With DFT (r2SCAN), we obtain for a substitutional germanium impurity at the silicon site (Ge_Si) in RhSi (rhodium silicide) (Pnma) a Ge Bader charge of 0.39 e, a local magnetic moment on Ge of 0 μ_B, a relaxation volume of 2.6 Å^3, a minimum Ge-Rh distance of 2.46 Å and a minimum Ge-Si distance of 2.68 Å.
With harmonic transition-state theory on r2SCAN+rVV10//rev-vdW-DF2, we obtain for the reaction Ru(Me-amd)2(CO)2* → Ru(Me-amd)(CO)2* + Me-amd* on Al/Ru-terminated RuAl(110) (Me-amd: N,N'-dimethylacetamidinate) (remark: the same calculation in rev-vdW-DF2 missed its lab check on barriers; the slab's lower magnetic state isn't used) a log10 of the rate constant of the forward reaction in s⁻¹ at 200 °C of 5.8, a log10 of the rate constant of the forward reaction in s⁻¹ at 300 °C of 7.2, a log10 of the rate constant of the forward reaction in s⁻¹ at 400 °C of 8.1, a common logarithm of the rate constant of the back reaction in s⁻¹ per site, at 300 °C and unit coverages of -0.7 and a base-10 logarithm of the reactive sticking coefficient at 300 °C of 0.0.
Calculations on Al(CH3CH(CH2)CH3)3 adsorbed on Al/Sc-terminated Al3Sc(111) precovered with 5.4 I per nm² (2.03 nm² cell) with r2SCAN+rVV10//rev-vdW-DF2 (remark: the same calculation in rev-vdW-DF2 missed its lab check on clean surfaces; it binds differently on the clean surface) yield a ΔΔE_ads vs. clean surface (positive = weaker binding) of 0.78 eV.
Calculations on the dissociation of adsorbed CH3OH into adsorbed CH3O and H on Rh(211) with 1.7 preadsorbed Cp ligands per nm² (1.78 nm² cell) with harmonic transition-state theory on RPBE//rev-vdW-DF2 (remark: the search may have missed a lower arrangement of the layer; any barrier to entering the layer is left out) yield a log10 of the reactive sticking probability at 300 °C, assuming no blocking by the layer of -8.3.
Calculations on Ge on Al's site next to Zr on Al's site in wurtzite AlN (P63mc) (in its lowest form at each charge) with hybrid DFT (HSE06) (remark: the pair may not be bound; its two charges lie on unlike sites or axes; not checked against measurements) yield a transition level ε(0/2+) measured from the VBM of 3.89 eV, a ∂(ε(+2/0) − E_VBM)/∂P of 17 meV/GPa and a pressure coefficient of E_C − ε(+2/0) of 26 meV/GPa.
Calculations on a Si atom (bonded to 2 H and 2 Cl, and to O of the surface) of intact adsorbed SiH2Cl2 on clean m-ZrO2(-111) (coverage 0.75 per nm²) with HSE06 ΔSCF on r2SCAN+rVV10 geometries (remark: its lab check passed, but had no case like this; at best metastable, as a reacted form is lower) yield a Si 2p3/2 core ionization energy (relative to the vacuum level of the surface with no adsorbate, calibrated using one experimental peak) of 107.04 eV.
With r2SCAN+rVV10, we obtain for the band of the umbrella of CH3 bonded to C (2 modes per cell) at the reacting site after the step ZnEt2 → ZnEt* + Et* on clean Ru(0001) surface (1.0 nm² cell) (remark: such values missed their lab check in r2SCAN+rVV10; the product may have lower forms) an ω_harm (lowest mode of the band) of 1374 1/cm and a harmonic wavenumber of the highest mode in the band of 1392 1/cm.
With r2SCAN on r2SCAN+rVV10 geometries, we obtain for the reaction Se-Se + H2S → Se-SH + H-Se of one molecule with one Se-Se bond in amorphous GeSe2 (at one 2.36 Å bond picked as typical, with the attacked Se bonded to 1 Ge and 1 Se, and the leaving Se to 1 Se and 1 Ge at an angle of 101° to the bond) (remark: the same calculation in r2SCAN+rVV10 missed its lab check on reaction energies; a learned potential made the glass) a ΔE_rxn (vs. free molecule + empty glass, negative = favourable) of 0.55 eV.
With DFT (PBEsol), we obtain for the band of the symmetric N-H stretch of hydrogen-bonded NH2 bonded to Si (one mode per cell) at the reacting site before the step N-H* + Hf(NMe2)4 → N-Hf(NMe2)3* + HNMe2 on Si3N4 (amorphous, surface NH2: 4.3 nm⁻², surface NH: 4.3 nm⁻²) (1.2 nm² cell) (remark: not checked against measurements; one small patch, and a learned potential made the glass; rough, from few k-points) an infrared band strength per cell, summed over the two in-plane axes of 270 km/mol.
With hybrid DFT (HSE06), we obtain for a substitutional chromium impurity at the titanium site (Cr_Ti) in anatase titanium dioxide (charge -1, spin 3/2, about D2d symmetry, nucleus: Ti with 6 O at 1.90 to 2.01 Å, 3.01 Å from the atom with the most spin, mean of 4 alike) (remark: not checked against measurements) a C_Q(⁴⁷Ti) of -6.57 MHz and an EFG asymmetry parameter η of 0.48.
With r2SCAN+rVV10, we obtain for the band of the Si-O stretch of O bonded to Mo and Si (mixed with the Mo-O stretch of O bonded to Mo and Si; one mode per cell) at the reacting site after the step O-MoOCl3* + H2S → O-MoOCl2(SH)* + HCl (earlier: MoOCl4 binds at O-H and loses Cl as HCl) on α-cristobalite SiO2(101) with a single-silanol density of 4.9 nm⁻² (1.6 nm² cell) (remark: the product may have lower forms) an average bond length for the stretching mode of 1.653 Å, an interatomic force constant along the bond axis, from the Cartesian Hessian of 16.6 eV/Å² and a weight of the assigned motion in the band of 56 %.
Calculations on O diffusing along a symmetric Σ5 (210)[001] tilt boundary in BCC niobium with RPBE (remark: the same calculation in r2SCAN missed its lab check) yield an E(substitutional O) − E(most stable O state there) of 1.25 eV and an interstitial O energy relative to the most stable O site there of 0.00 eV.